- triclinic gadolinium silver rhodium fluoride (GdAg₁₈Rh₅F₃₆) in P1̄: DFT-r2SCAN shear modulus 11 GPa, Young's modulus 30 GPa
- Na2B5C2N3 in C2: DFT-r2SCAN shear modulus 75 GPa, Young's modulus 184 GPa
- Cs3LaThSnS6 in P6322: r2SCAN+rVV10 shear modulus 21 GPa, Young's modulus 53 GPa
- NiPt in R-3m: DFT-r2SCAN shear modulus 104 GPa, Young's modulus 270 GPa